Calculated properties

r2SCAN+rVV10 with HSE06 band edges run on CuIn3P2Te2 (P-4m2) finished: p-type pinning level above the valence band edge = 0.02 eV, EC − EF at the n-type dopability limit = 0.11 eV
r2SCAN+rVV10 with HSE06 band edges run on In7AlP8 (F-43m) finished: p-type pinning level above the valence band edge = -0.21 eV, EC − EF at the n-type dopability limit = -0.54 eV
r2SCAN+rVV10 with HSE06 band edges run on Nb2SiTe4 (P21/c) finished: p-type pinning level above the valence band edge = -1.02 eV, EC − EF at the n-type dopability limit = -0.63 eV
r2SCAN with HSE06 band edges run on Zn2SnO4 (P4122) finished: p-type pinning level above the valence band edge = 1.63 eV, EC − EF at the n-type dopability limit = -0.68 eV
r2SCAN with HSE06 band edges run on chalcopyrite AgGaSe2 (I-42d) finished: p-type pinning level above the valence band edge = -0.27 eV, EC − EF at the n-type dopability limit = 0.27 eV
r2SCAN with HSE06 band edges run on CsRb2CdH5 (I4/mcm) finished: p-type pinning level above the valence band edge = 1.85 eV, EC − EF at the n-type dopability limit = 0.45 eV
r2SCAN with HSE06 band edges run on Mg3ZnO4 (Pmmm) (remark: only lower bounds) finished: p-type pinning level above the valence band edge = 0.12 eV, EC − EF at the n-type dopability limit = 1.12 eV
r2SCAN with HSE06 band edges run on orthorhombic BaCu2Se2 finished: p-type pinning level above the valence band edge = -0.61 eV, EC − EF at the n-type dopability limit = 1.25 eV
r2SCAN with HSE06 band edges run on Mg2VN3 (Cmc21) finished: p-type pinning level above the valence band edge = 1.01 eV, EC − EF at the n-type dopability limit = -0.46 eV
r2SCAN+rVV10 with HSE06 band edges run on Li2In2SiSe6 (Cc) finished: p-type pinning level above the valence band edge = 0.52 eV, EC − EF at the n-type dopability limit = 0.23 eV
r2SCAN with HSE06 band edges run on Y4Si2O7S3 (I41/amd) finished: p-type pinning level above the valence band edge = 0.78 eV, EC − EF at the n-type dopability limit = 0.80 eV
r2SCAN with HSE06 band edges run on FeSi4P4 (P1) finished: p-type pinning level above the valence band edge = 0.52 eV, EC − EF at the n-type dopability limit = -0.38 eV
r2SCAN with HSE06 band edges run on SrTiO3 (R-3c) (remark: By its imaginary polar vibration the perfect crystal would distort at 0 K, and these numbers are for the undistorted form) finished: p-type pinning level above the valence band edge = 1.08 eV, EC − EF at the n-type dopability limit = -1.18 eV
r2SCAN with HSE06 band edges run on Al5C3N (P63/mmc) finished: p-type pinning level above the valence band edge = 1.60 eV, EC − EF at the n-type dopability limit = 0.14 eV
r2SCAN with HSE06 band edges run on Cu2TiTe3 (C2/m) finished: p-type pinning level above the valence band edge = -0.63 eV, EC − EF at the n-type dopability limit = -0.02 eV
r2SCAN with HSE06 band edges run on delafossite CuRhO2 finished: p-type pinning level above the valence band edge = -0.74 eV, EC − EF at the n-type dopability limit = 0.46 eV
r2SCAN with HSE06 band edges run on pretulite (scandium orthophosphate) (remark: only lower bounds) finished: p-type pinning level above the valence band edge = 0.87 eV, EC − EF at the n-type dopability limit = 1.10 eV
r2SCAN with HSE06 band edges run on Sr2ZnMoO6 (I4/m) (remark: only lower bounds) finished: p-type pinning level above the valence band edge = 2.11 eV, EC − EF at the n-type dopability limit = -0.30 eV
r2SCAN+rVV10 with HSE06 band edges run on In3AlAs4 (P-43m) finished: p-type pinning level above the valence band edge = -0.38 eV, EC − EF at the n-type dopability limit = -0.76 eV
r2SCAN with HSE06 band edges run on BaCu2GeS4 (P3121) finished: p-type pinning level above the valence band edge = 0.15 eV, EC − EF at the n-type dopability limit = 1.06 eV
r2SCAN with HSE06 band edges run on CuSCN (P63mc) finished: p-type pinning level above the valence band edge = -0.68 eV, EC − EF at the n-type dopability limit = 1.97 eV
r2SCAN with HSE06 band edges run on BaAl2(P2O7)2 (P-1) (remark: only lower bounds) finished: p-type pinning level above the valence band edge = 1.27 eV, EC − EF at the n-type dopability limit = 2.60 eV
r2SCAN+rVV10 with HSE06 band edges run on Ga7Se10 (R32) finished: p-type pinning level above the valence band edge = 0.34 eV, EC − EF at the n-type dopability limit = 0.54 eV
r2SCAN+rVV10 with HSE06 band edges run on Cs2Ac2ZrSe6 (C2/m) finished: p-type pinning level above the valence band edge = 1.56 eV, EC − EF at the n-type dopability limit = 0.35 eV
r2SCAN+rVV10 with HSE06 band edges run on stannite Ag2CdGeSe4 (I-42m) finished: p-type pinning level above the valence band edge = 0.17 eV, EC − EF at the n-type dopability limit = 0.10 eV
r2SCAN with HSE06 band edges run on orthorhombic beryllium silicon nitride (Pna21) finished: p-type pinning level above the valence band edge = 1.59 eV, EC − EF at the n-type dopability limit = 1.73 eV
r2SCAN with HSE06 band edges run on LiNbO3-type magnesium metatitanate finished: p-type pinning level above the valence band edge = 2.26 eV, EC − EF at the n-type dopability limit = 0.56 eV
r2SCAN with HSE06 band edges run on FePS (P21/c) finished: p-type pinning level above the valence band edge = 0.69 eV, EC − EF at the n-type dopability limit = 0.01 eV
r2SCAN with HSE06 band edges run on BaSi2O2N2 (Pbcn) (remark: only lower bounds) finished: p-type pinning level above the valence band edge = 1.34 eV, EC − EF at the n-type dopability limit = 0.50 eV
r2SCAN with HSE06 band edges run on AgZnAsO4 (I-4) finished: p-type pinning level above the valence band edge = 1.31 eV, EC − EF at the n-type dopability limit = 0.72 eV
r2SCAN with HSE06 band edges run on half-Heusler YPdSb finished: p-type pinning level above the valence band edge = -1.56 eV, EC − EF at the n-type dopability limit = -0.76 eV
r2SCAN with HSE06 band edges run on MgAs2 (I4122) finished: p-type pinning level above the valence band edge = 0.14 eV, EC − EF at the n-type dopability limit = -0.27 eV